Computed values

compound	case	theory	remark	result
Sn(100) on BaO-ended BaTiO3(001) (cubic perovskite structure)	-	r²SCAN+rVV10	the interface didn't stay intact	interface spacing 2.89 Å
substitutional In on Ge or Si sites at the Ge/Si(110) interface	0.8×10¹⁴ per cm²	DFT-r2SCAN	-	E_seg (from bulk Si) -0.37 eV; E_seg (from bulk Ge) 0.01 eV
amorphous Sn0.8Zr0.2O2 on monolayer MoSe2	-	DFT-r2SCAN	a learned potential made the glass; this method failed its lab check	dielectric film density 5.962 g/cm^3; insulator's high-frequency relative permittivity ε_∞ 4.070
Fm-3m ZrO2(110) (distorted by relaxation)/Pm-3m RuAl(110) stack	-	r²SCAN+rVV10	this method missed its lab check	bulk static ε_zz of the film material (z along the film normal) 37.8; bulk ε_∞ of the film material along the surface normal 5.33
NbGe2 on InGaP2(110)	-	r²SCAN with HSE06 band edges	this method failed a lab check: a barrier's change between two contacts on one III–V crystal; this method failed a lab check: a barrier's change between two nitrides or other such compounds on Si or Ge	n-type Schottky barrier 0.79 eV; p-type Schottky barrier 0.95 eV
Fm-3m Co2FeAl(111)/P63/mmc NiSb(0001) stack	-	r²SCAN+rVV10	-	shortest nearest-neighbour distance across the interface 2.41 Å; Φ(Co2FeAl) − Φ(NiSb) -0.56 eV
In0.0625Al0.9375As0.6875P0.3125/AlAs on GaAs(001)	-	HSE06 + spin-orbit coupling	-	conduction-band offset (AlAs minus In0.0625Al0.9375As0.6875P0.3125) 0.077 eV; valence-band offset (In0.0625Al0.9375As0.6875P0.3125 minus AlAs) -0.065 eV; theoretical band gap E_g of In0.0625Al0.9375As0.6875P0.3125 1.959 eV; theoretical band gap E_g of AlAs 1.971 eV
P-3m1 CaCd2Sb2(0001) on P-3m1 HfS2(0001)	-	r²SCAN+rVV10 with HSE06 band edges	-	valence-band offset (CaCd2Sb2 minus HfS2) 1.88 eV; conduction-band offset (CaCd2Sb2 minus HfS2) 0.62 eV
Pnma YF3(010)/F-43m BeSe(110) junction	-	r²SCAN+rVV10 with HSE06 band edges	-	valence-band offset (YF3 minus BeSe) -5.82 eV; conduction-band offset (YF3 minus BeSe) 1.16 eV
P-4m2 InGaP2(001) [zincblende (100)]/I-42d MgGeP2(001) junction	-	r²SCAN+rVV10 with HSE06 band edges	not checked against measurements	valence-band offset (InGaP2 minus MgGeP2) 0.30 eV; conduction-band offset (InGaP2 minus MgGeP2) 0.00 eV
type-B CoSi2 contact on Si(111), CoSi2(111)∥Si(111), with S dopant atoms on interfacial Si sites	1.95×10¹⁴ per cm²	DFT-HSE06	a lone dopant may differ; an idealized interface; the same calculation in r2SCAN failed its lab check	Φ_Bn 0.40 eV; hole Schottky barrier height 0.76 eV
Sb in place of Si at the interface of C54-TiSi2(010) on Si(001)	1.35×10¹⁴ per cm²	DFT-r2SCAN	the contact is strongly strained; the reference site may not be converged; an idealized interface; this method failed its lab check	E_seg (from bulk Si) -0.91 eV; energy change on moving the dopant from bulk C54-phase TiSi2 to the interface -0.49 eV; solution energy difference of the dopant, C54-TiSi2 minus Si -0.42 eV
V(110) deposited on ThO2(110)	-	r²SCAN+rVV10 with HSE06 band edges	-	n-type Schottky barrier 1.59 eV
F-43m BP(110)/Cmcm SnSe(010) junction	-	r²SCAN+rVV10 with HSE06 band edges	-	valence-band offset (BP minus SnSe) -0.55 eV; conduction-band offset (BP minus SnSe) 0.91 eV
AlAsP (12.5% P)/GaPSb (25% Sb) on GaAs(110)	-	HSE06 + spin-orbit coupling	-	conduction-band offset (GaP0.75Sb0.25 minus AlAs0.875P0.125) 0.246 eV; valence-band offset (AlAs0.875P0.125 minus GaP0.75Sb0.25) -0.705 eV; theoretical band gap E_g of AlAs0.875P0.125 1.987 eV; theoretical band gap E_g of GaP0.75Sb0.25 1.527 eV
Mo(110) deposited on HfN(110)	-	r²SCAN+rVV10	-	work of separation (WoS) 4.16 J/m²; adhesion energy W_ad (capped at twice the metal's surface energy) 4.16 J/m²; Young's contact angle 77 °; interface spacing 2.22 Å